Computed values

MoH_ads on molybdenum (321)
functional: RPBE//rev-vdW-DF2
remark: the same calculation in rev-vdW-DF2 missed its lab check
formation energy with respect to solid Mo and gas-phase H2: -0.08 eV